Computed values

We ran r²SCAN+rVV10 on a surface Ru atom (bonded to 2 H and 9 Ru, and to Sn of the adsorbate; 0.1 Å above the adsorbate-free surface's top heavy atom) beside reacted Sn(NMe2)4 (split into C6H18N3Sn (on Ru) and C2H7N (with H from the slab, with no bond to the surface)) on H/Ru(0001) (1 ML, fcc hollow) (coverage 0.99 per nm²) (remark: other products may be lower) and found that its d_min(Ru–H) is 1.80 Å, its length of the longest ruthenium–hydrogen bond is 1.82 Å, its minimum Ru–Ru bond length is 2.64 Å, its maximum Ru–Ru bond length is 2.77 Å and its surface–adsorbate Ru–Sn bond length is 2.73 Å.